Computed values

| Formula | Symmetry | System | Method | Result |
|---|---|---|---|---|
| InGaAlN₃ | Cm, No. 8 | - | PBEsol on HSE06 bands+SOC | μn (directional avg., T = 300 K) 1015 cm²/Vs; electron mobility (strain-plane average, 300 K) 1020 cm²/Vs; electron drift mobility at 300 K, perpendicular to the strain plane 1005 cm²/Vs; p-type carrier mobility at 300 K (orientational average) 41.80 cm²/Vs; average hole drift mobility in the plane of strain at 300 K 11.52 cm²/Vs; hole mobility μh normal to the plane of strain at 300 K 102.4 cm²/Vs |
| Ba2SbCl | R-3m | - | GGA-PBEsol | V/N 38.1 Å3/atom |
| ZrSn2S2Se4 | P3m1 | -1.2% uniaxial strain along [0001] | r2SCAN+D3(BJ) | V/N 24.7 Å3/atom |
| Al₂CO | I-42d, No. 122 | - | GGA-PBEsol | stiffness matrix element C13 121.4 GPa; stiffness matrix element C33 263.8 GPa; stiffness matrix element C44 121.0 GPa; Poisson's ratio (Voigt–Reuss–Hill average) 0.290 |